Calculated properties

Within HSE06, the (001) surface of LaZnAl (space group C2/m) (10.9 Å film) is found to have a vacuum work function of 2.7 eV. Within HISS, a (10-10)-oriented intermetallic IrAl2 surface (space group P-62m) (18.4 Å film) (remark: doubtful: it includes the strain energy of another functional's geometry) is found to have an E_surf of 2.2 J m⁻². Mg6TeSe5 (space group C2/m) was studied in HSE12, where its calculated band gap E_g equals 2.5 eV. Within r²SCAN, yttrium scandium selenide (YScSe2) (space group R3m) is found to have a ΔE_f of -1.9 eV per atom. Ti3Fe3AsP2 (space group P-62m) was studied in optB88-vdW (remark: doubtful: it includes the strain energy of another functional's geometry), where its alloy formation enthalpy from the P-62m parent compounds TiFeP and TiFeAs equals 18.81 meV/atom. Within r²SCAN, CaFe2SiP (space group I4mm) (remark: doubtful: it includes the strain energy of another functional's geometry) is found to have a ΔE_f of -0.5 eV per atom. Within r²SCAN, a neutral K vacancy in Cs2K2HgAs2 (space group R-3m) (28-atom cell) is found to have a net spin magnetisation per cell of 1 μB and a maximum spin magnetic moment on a single atom of 0.097 μB. Within HSEsol, the (110) surface of M-YTaO4 (space group C2/c) (14.2 Å film) is found to have an electron affinity χ of 1.0 eV. Y8Cu3Au3Zn2 (space group I4/mmm) was studied in BEEF-vdW, where its DOS near E_F (about ±0.4 eV) equals 0.763 states/eV per atom. A Ga substitutional on Pd (GaPd) in titanium palladium silicide (TiPdSi2) (space group P4/mmm) (25% Ga) was studied in PBEsol, where its DOS near E_F (about ±0.4 eV) equals 0.498 states/eV per atom. Within HISS, the (11-20) surface of β-Nb2C (space group P-31m) (10.8 Å film) (remark: doubtful: it includes the strain energy of another functional's geometry) is found to have an E_surf of 3.7 J m⁻². Within HISS, the (10-10) surface of radium strontium sulfide (RaSr2S3) (space group P-3m1) (11.3 Å film) (remark: doubtful: it includes the strain energy of another functional's geometry) is found to have an E_surf of 1.1 J m⁻².